r2SCAN+D3(BJ) gives an atomically thin sheet of ZrTeHI [R3m, No. 160] (2 layers thick) a cleavage energy E$_{cl}$ of 0.44 J m⁻².
HSE06 predicts that a Ta-for-Hf substitution (Ta$_{Hf}$) in WZr$_{3}$HfC$_{5}$ [R3m, No. 160] (1-in-4 replacement) (remark: doubtful: it includes the strain energy of another functional's geometry) has a substitution energy E$_{sub}$ of 0.33 eV.
LDA+U gives MnBaPF [P4/nmm, No. 129] an average DOS within approximately ±0.2 eV of the Fermi level of 0.150 states/eV per atom, a spin polarization near the Fermi level of -34.88 % and a maximum atom-resolved spin moment of 4.414 μB.
PBEsol predicts that a (001)-oriented Zn$_{5}$Au surface [P2$_{1}$/m, No. 11] (11.3 Å slab) has an E$_{vac}$ − E$_{F}$ of 4.61 eV.
optPBE-vdW gives an In-for-W substitution (In$_{W}$) in tetragonal WO$_{3}$ [P4/ncc, No. 130] (1-in-8 replacement) a substitution energy E$_{sub}$ of 8.90 eV.
r²SCAN gives Zr$_{4}$Hf$_{2}$S$_{3}$ [P-1, No. 2] an aggregate shear-wave velocity V$_{S}$ of 2.769 km s⁻¹ and a Debye temperature derived from elastic moduli of 339.8 K.
HSE06 gives the (101) surface of CoPt5 [P4/mmm] (10.6 Å film) an average DOS within approximately ±0.2 eV of the Fermi level of 0.500 states/eV per atom, a spin polarization near the Fermi level of -23.17 % and a maximum atom-resolved spin moment of 2.441 μB.
LDA predicts that a Cr-for-Fe substitution (Cr$_{Fe}$) (site 3 of 6) in NiPd$_{3}$Co$_{2}$Fe$_{6}$ [P4mm, No. 99] (16.7% Cr-doped) has an average DOS within approximately ±0.4 eV of the Fermi level of 1.103 states/eV per atom, a spin polarization near the Fermi level of -28.79 %, a net spin magnetisation per cell of 16.99 μB and a maximum atom-resolved spin moment of 2.690 μB.
GAM gives the (010) surface of Ga3NPSb [Cm] (7.5 Å film) an electron affinity of 3.67 eV.
r2SCAN+rVV10 gives a (110)-oriented AlIrFeNb surface [F-43m, No. 216] (8.6 Å slab) a calculated bandgap energy of 0.00 eV.
HSE06 gives HfTaIr6 [Fm-3m] (remark: doubtful: it includes the strain energy of another functional's geometry) a ΔE$_{f}$ of -0.94 eV atom⁻¹.
r²SCAN predicts that a neutral Ta-on-Hf antisite defect (Ta$_{Hf}$) in Nb$_{3}$TaHf$_{2}$C$_{6}$ [P-3m1, No. 164] (36-atom simulation cell) has a mean outward displacement of first-shell atoms from the defect site of -0.036 Å and a maximum change in position of a host atom of 0.040 Å.
r²SCAN gives ZnMn$_{2}$C [P6$_{3}$/mmc, No. 194] an average DOS within approximately ±0.4 eV of the Fermi level of 0.382 states/eV per atom, a spin polarization near the Fermi level of -37.12 % and a maximum atom-resolved spin moment of 2.568 μB.
PBEsol gives CaSn4O9 [C2] a directionally averaged hole effective mass (harmonic mean) of 3.948 m_e.
HSE12 gives MgBeHg6S8 [F-43m] (remark: doubtful: it includes the strain energy of another functional's geometry) an enthalpy of mixing ΔH$_{mix}$ from the P-43m end members BeHg$_{3}$S$_{4}$ and MgHg$_{3}$S$_{4}$ of 16.92 meV/atom.
PET-OMat-S (machine-learned potential) predicts that Al$_{3}$Cu$_{2}$Ni$_{2}$ [R3m, No. 160] (remark: without LO-TO splitting) has a maximum zone-center phonon frequency (no LO-TO splitting) of 369 cm^-1.